Computed values

[SG4] Nb5Mo (Cmmm), (010) surface, 6.8 Å film: density of electronic states g(E) within roughly 0.2 eV on either side of the Fermi level = 1.160 states/eV per atom
[HSE06] TiAuZn2, (110)-cut slab, about 9 Å thick: density of electronic states g(E) within roughly 0.2 eV on either side of the Fermi level = 0.406 states/eV per atom
[optB88-vdW] Hf2ZrRhAu2Al3 (#38): density of electronic states g(E) within roughly 0.2 eV on either side of the Fermi level = 0.483 states/eV per atom
[r2SCAN] TbTi2Ga4 (#139), (101) surface plane, 8.4 Å film (remark: doubtful: the cell isn't fully relaxed): density of electronic states g(E) within roughly 0.2 eV on either side of the Fermi level = 0.583 states/eV per atom, spin polarization ratio near the Fermi energy = 0.55 %, largest local magnetic moment (spin contribution) = 6.114 Bohr magnetons